Calculated properties

Compound & Symmetry & Case & lab value & Method & Result \\
\hline
Cu6GaAl & P-6m2 & - & - & r2SCAN & density ρ 8.23 g/cc; E$_{compound}$ − E$_{competing}$ phases 6 meV/atom; atomisation energy per atom 3.87 eV/atom; D(E$_{F}$) 0.31 per eV per atom \\
ZnRu$_{2}$Si$_{2}$ & I4/mmm & - & - & r2SCAN & density ρ 8.28 g/cc; E$_{compound}$ − E$_{competing}$ phases -10 meV/atom; atomisation energy per atom 5.23 eV/atom; D(E$_{F}$) 0.23 per eV per atom \\
SiAs$_{2}$O$_{7}$ & P6$_{3}$/m & - & - & r2SCAN & density ρ 3.75 g/cc; E$_{compound}$ − E$_{competing}$ phases 49 meV/atom; atomisation energy per atom 4.73 eV/atom \\
CdBr & I4/mmm & - & - & r²SCAN+rVV10 & density ρ 5.73 g/cc; E$_{compound}$ − E$_{competing}$ phases 122 meV/atom; atomisation energy per atom 2.05 eV/atom \\
Pt$_{2}$AcSi$_{2}$ & I4/mmm & - & - & r2SCAN & density ρ 11.41 g/cc; atomisation energy per atom 5.93 eV/atom; D(E$_{F}$) 0.369 per eV per atom \\
RuTbSi & P4/nmm & - & - & r2SCAN & density ρ 8.29 g/cc; E$_{compound}$ − E$_{competing}$ phases -26 meV/atom; D(E$_{F}$) 0.61 per eV per atom \\
CuNd2BaO5 & P4/mbm, No. 127 & - & - & r2SCAN & density ρ 7.19 g/cc; E$_{compound}$ − E$_{competing}$ phases -25 meV/atom \\
CdPbF$_{4}$ & P4/mmm & - & - & r2SCAN & density ρ 7.30 g/cc; E$_{compound}$ − E$_{competing}$ phases 21 meV/atom; atomisation energy per atom 3.74 eV/atom \\
Tl$_{3}$OBr & P6$_{3}$/mmc & - & - & r²SCAN+rVV10 & density ρ 8.88 g/cc; E$_{compound}$ − E$_{competing}$ phases 9 meV/atom; atomisation energy per atom 3.06 eV/atom \\
Tl$_{2}$Pd$_{3}$Cs & P$\bar{3}$m1 & - & - & r²SCAN+rVV10 & density ρ 9.04 g/cc; E$_{compound}$ − E$_{competing}$ phases 73 meV/atom; atomisation energy per atom 3.31 eV/atom; D(E$_{F}$) 0.56 per eV per atom \\
ThLaN$_{2}$ & Pmmn & - & - & r2SCAN & density ρ 9.26 g/cc; E$_{compound}$ − E$_{competing}$ phases 12 meV/atom; atomisation energy per atom 6.55 eV/atom; D(E$_{F}$) 0.29 per eV per atom \\
Ag$_{2}$IBr & I4$_{1}$/amd & - & - & r²SCAN+rVV10 & density ρ 6.81 g/cc; E$_{compound}$ − E$_{competing}$ phases 8 meV/atom; atomisation energy per atom 2.66 eV/atom \\
ThN$_{2}$H$_{2}$ & Pa$\bar{3}$ & - & ThN2H2 (R-3m): density 7.01 g/cm³ (powder, X-ray density) & r²SCAN+rVV10 & density ρ 7.84 g/cc; E$_{compound}$ − E$_{competing}$ phases 114 meV/atom; atomisation energy per atom 5.11 eV/atom \\
BaBe2Ge2 & I4/mmm & - & - & PBE & density ρ 5.32 g/cc; E$_{compound}$ − E$_{competing}$ phases 148 meV/atom; atomisation energy per atom 3.54 eV/atom; D(E$_{F}$) 0.19 per eV per atom \\
NiRhSb2Te2 & P21 & - & - & r2SCAN & density ρ 8.35 g/cc; E$_{compound}$ − E$_{competing}$ phases 49 meV/atom; atomisation energy per atom 3.64 eV/atom; D(E$_{F}$) 0.50 per eV per atom \\
Sr$_{2}$LiNI$_{2}$ & P$\bar{3}$m1 & - & - & r²SCAN+rVV10 & density ρ 4.74 g/cc; E$_{compound}$ − E$_{competing}$ phases 10 meV/atom; atomisation energy per atom 3.55 eV/atom \\
zinc orthogermanate & I$\bar{4}$2d & - & Zn2GeO4 (R-3): density 4.823 g/cm³ & PBEsol & density ρ 5.28 g/cc \\
Sr$_{6}$Sb$_{2}$O$_{11}$ & P1 & - & - & r2SCAN & density ρ 5.13 g/cc; E$_{compound}$ − E$_{competing}$ phases 38 meV/atom; atomisation energy per atom 5.10 eV/atom \\
Os$_{2}$CsP$_{2}$ & I4/mmm & - & - & PBE & density ρ 8.24 g/cc; E$_{compound}$ − E$_{competing}$ phases -41 meV/atom; atomisation energy per atom 5.27 eV/atom; D(E$_{F}$) 0.52 per eV per atom \\
sodium lutetium sulfide & R$\bar{3}$m & - & - & r2SCAN & density ρ 5.04 g/cc; E$_{compound}$ − E$_{competing}$ phases -175 meV/atom; atomisation energy per atom 4.93 eV/atom \\
Ta9Bi & Pmmn & - & - & r²SCAN+rVV10 & density ρ 15.38 g/cc; E$_{compound}$ − E$_{competing}$ phases 91 meV/atom; atomisation energy per atom 7.67 eV/atom; D(E$_{F}$) 1.10 per eV per atom \\
TiCaBr$_{6}$ & C2 & - & - & rev-vdW-DF2 & density ρ 3.79 g/cc \\
Ga$_{2}$Lu & Imma & - & - & PBEsol & density ρ 9.38 g/cc; D(E$_{F}$) 0.46 per eV per atom \\
Th$_{10}$AcLa & P3m1 & spin-restricted & - & r²SCAN+rVV10 & density ρ 11.42 g/cc; atomisation energy per atom 5.94 eV/atom; D(E$_{F}$) 1.204 per eV per atom \\